ZnInGaO₄ (space group R3m, #160), Br atom occupying an O lattice site, ordered configuration, O site with Ga_1Zn_3 coordination, +1 charge state / HSE06 (partly with r2SCAN force constants) + T-matrix (remark: not checked against measurements; the defect's scattering is probably a little low; a charged defect's resonance can depend on the cell's size; the real, disordered material conducts heat much less well) / lowest resonance frequency in phonon scattering from the phase shifts, including broad resonances 2.1 THz
diamond cubic Si (space group Fd-3m), Fe on Si's site, charge -1, 1 unpaired electron / PBEsol (partly with r2SCAN force constants) + T-matrix (remark: not checked against measurements; leaves out scattering by the defect's spin or reorientation; rough, as its electronic state depends on the k-points) / lowest resonance frequency in phonon scattering from the phase shifts, including broad resonances 1.6 THz
bixbyite In₂O₃, Ge atom occupying an In lattice site, In site with S₆ symmetry, charge state +1 / HSE06 (partly with r2SCAN force constants) + T-matrix (remark: not checked against measurements; the defect's scattering is probably a little low; a charged defect's resonance can depend on the cell's size) / lowest resonance frequency in phonon scattering from the phase shifts, including broad resonances 4.0 THz
diamond (C), substitutional Ca impurity, electrically neutral / r2SCAN + T-matrix (remark: not checked against measurements; rough, as its electronic state depends on the k-points; sensitive to a small gap between the defect's levels) / lowest resonance frequency in phonon scattering from the phase shifts, including broad resonances 6.0 THz
3C-SiC, Ni in an interstitial position, charge state +1, 1 unpaired electron / PBEsol (partly with r2SCAN force constants) + T-matrix (remark: not checked against measurements; the defect's scattering is probably a little low; a charged defect's resonance can depend on the cell's size; leaves out scattering by the defect's spin or reorientation; sensitive to a small gap between the defect's levels) / lowest resonance frequency in phonon scattering from the phase shifts, including broad resonances 3.2 THz
zincblende GeSi, Co atom occupying a Ge lattice site, ordered host, defect in charge state 0, spin 2S = 1 / PBEsol (partly with r2SCAN force constants) + T-matrix (remark: not checked against measurements; leaves out scattering by the defect's spin or reorientation; rough, as its electronic state depends on the k-points; the real, disordered material conducts heat much less well) / lowest resonance frequency in phonon scattering from the phase shifts, including broad resonances 1.7 THz
beta-Si3N4 (space group P63/m), C on Si's site, charge -2, C relaxed off the site / HSE06 (partly with r2SCAN force constants) + T-matrix (remark: not checked against measurements; the defect's scattering is probably a little low; a charged defect's resonance can depend on the cell's size; this method makes the pure crystal's conductivity far too high) / lowest resonance frequency in phonon scattering from the phase shifts, including broad resonances 6.2 THz
wurtzite AlN, Pb atom occupying an Al lattice site, q = +1 / r2SCAN + T-matrix (remark: not checked against measurements; the defect's scattering is probably a little low; a charged defect's resonance can depend on the cell's size) / lowest resonance frequency in phonon scattering from the phase shifts, including broad resonances 3.0 THz
zincite (ZnO), Sb atom occupying a Zn lattice site, charge state +2, 1 unpaired electron / HSE06 (partly with r2SCAN force constants) + T-matrix (remark: not checked against measurements; the defect's scattering is probably a little low; a charged defect's resonance can depend on the cell's size; leaves out scattering by the defect's spin or reorientation) / lowest resonance frequency in phonon scattering from the phase shifts, including broad resonances 1.3 THz
MgO (space group Fm-3m), N on O's site, neutral, 1 unpaired electron / PBEsol (partly with r2SCAN force constants) + T-matrix (remark: not checked against measurements; leaves out scattering by the defect's spin or reorientation; the change in the bonds probably reaches beyond the atoms calculated; sensitive to a small gap between the defect's levels) / lowest resonance frequency in phonon scattering from the phase shifts, including broad resonances 10 THz
zincblende BP (space group F-43m, #216), Ti atom occupying a B lattice site, charge state +1, Ti relaxed off-center / HSE06 (partly with r2SCAN force constants) + T-matrix (remark: not checked against measurements; from a small supercell, whose images affect the defect strongly) / lowest resonance frequency in phonon scattering from the phase shifts, including broad resonances 4.7 THz
zincblende GaAs (space group F-43m, #216), P atom occupying a Ga lattice site, q = +2 / HSE06 (partly with r2SCAN force constants) + T-matrix (remark: not checked against measurements; the defect's scattering is probably a little low; a charged defect's resonance can depend on the cell's size) / lowest resonance frequency in phonon scattering from the phase shifts, including broad resonances 3.6 THz